Calculated properties

Q: What does r2SCAN meta-GGA give for a Mg-for-Ti substitution (MgTi) in 1T-titanium diselenide (1 of 9 replaced)?
A: The D(E) averaged from about 0.4 eV below to about 0.4 eV above E_F is 0.260 states/eV per atom.

Q: What does HSE06+D3(BJ) give for NbWMoS6 [P3m1]?
A: The D(E) averaged from about 0.4 eV below to about 0.4 eV above E_F is 0.217 states/eV per atom.

Q: What does r2SCAN+rVV10 give for WMo₇ [R-3m]?
A: The D(E) averaged from about 0.4 eV below to about 0.4 eV above E_F is 0.603 states/eV per atom.

Q: What does HSE06 hybrid DFT give for a Na-for-Cd substitution (NaCd) in rock-salt cadmium(II) oxide (dopant: Na, 6.25%)?
A: The D(E) averaged from about 0.4 eV below to about 0.4 eV above E_F is 0.410 states/eV per atom.

Task: estimate the HSE06 hybrid DFT result for MgLa2Pt3Zn4 [C222].
Answer: D(E) averaged from about 0.4 eV below to about 0.4 eV above E_F 0.432 states/eV per atom

Task: estimate the r2SCAN meta-GGA result for Al₃GaB₈ [Fmmm].
Answer: D(E) averaged from about 0.4 eV below to about 0.4 eV above E_F 0.127 states/eV per atom and ΔH_mix relative to AlB₂ (P6/mmm) and GaB₂ (P6/mmm) 16.78 meV/atom

Task: estimate the HSE06 hybrid DFT result for RuCo2NiAl4 [P4/mmm].
Answer: D(E) averaged from about 0.4 eV below to about 0.4 eV above E_F 0.219 states/eV per atom

Q: What does HSE06 hybrid DFT give for Hf₂Zr₅NbN₈ [P2/m]?
A: The D(E) averaged from about 0.4 eV below to about 0.4 eV above E_F is 0.263 states/eV per atom.

Q: What does AM05 give for a Cd-for-Zr substitution (CdZr) in ZrNi₂Si₂ [I4/mmm] (1 of 5 replaced)?
A: The D(E) averaged from about 0.4 eV below to about 0.4 eV above E_F is 0.547 states/eV per atom.

Q: What does optB88-vdW give for a neutral Ir vacancy (VIr) (next to 10 Ir and 2 Mo) in MoIr₇ [Fm-3m] (32-atom supercell)?
A: The D(E) averaged from about 0.4 eV below to about 0.4 eV above E_F is 0.856 states/eV per atom.

Task: estimate the r2SCAN meta-GGA result for an As-for-Sb substitution (AsSb) in Hf₆GaSb₂ [P-62m] (1 of 6 replaced).
Answer: D(E) averaged from about 0.4 eV below to about 0.4 eV above E_F 0.347 states/eV per atom

Task: estimate the DFT-LDA result for a Cd-for-Au substitution (CdAu) in MgScPtAu [F-43m] (1 of 16 replaced).
Answer: D(E) averaged from about 0.4 eV below to about 0.4 eV above E_F 0.507 states/eV per atom

Task: estimate the HISS result for Cu substituting for Co in Co2Al3 [I4/mmm] (1 in 10).
Answer: D(E) averaged from about 0.4 eV below to about 0.4 eV above E_F 0.154 states/eV per atom, spin polarization near the Fermi level 26.54 %, net spin magnetisation per cell 7.449 μB and largest atomic spin magnetic moment 1.355 μB

Q: What does HSE12s give for Pd₃NiSe₆ [R3] (remark: doubtful)?
A: The D(E) averaged from about 0.4 eV below to about 0.4 eV above E_F is 0.350 states/eV per atom.

Task: estimate the DFT (PBEsol) result for Sc substituting for W (next to 1 S) in NbW3S4Te4 [Pm] (1 in 6).
Answer: D(E) averaged from about 0.4 eV below to about 0.4 eV above E_F 0.519 states/eV per atom

Q: What does DFT (PBEsol) give for CaTi₂Ga₄ [I4/mmm]?
A: The D(E) averaged from about 0.4 eV below to about 0.4 eV above E_F is 0.740 states/eV per atom.